When a two-dimensional (2D) nanosheet of TiOBr (Pmmn) (1-layer-thick film) is calculated with r²SCAN, the density of states within about 0.2 eV of the Fermi level is 0.527 states/eV per atom.
We ran GGA-PBE on the (11-20) surface of Cd2ZnTe3 (P3m1) (6.9 Å film) and found that its mean distance to the nearest neighbour is 2.730 Å, its distance between the film's outermost nuclei is 5.099 Å and its shortest distance between two atoms is 2.614 Å.
We ran PET-OMat-S (machine-learned potential) on Ag₂Ru(111) (Fm3̄m) (7.2-Å-thick slab) and found that its surface energy is 0.8 J/m2.
When ZrHf₃S₈ (P3̄m1) is calculated with WC, the hole mass (harmonic mean over directions) is 0.621 m_e.
We ran PET-OMat-S (machine-learned potential) on the neutral V(Ir) defect in CsCl-type AlIr (supercell of 32 atoms, under iridium-rich conditions) and found that its defect formation energy is 1.5 eV.
We ran r²SCAN on Al₂Ru₆Nb₃Ti (P3̄m1) (remark: doubtful: it includes the strain energy of another functional's geometry) and found that its energy of formation is -0.7 eV/atom.
When InAlPBi (Cm) is calculated with r2SCAN+rVV10, the volume is 28 Å³/atom.
We ran LDA on TiMo2NbS8 (P3m1) and found that its density of states within about 0.4 eV of the Fermi level is 0.307 states/eV per atom.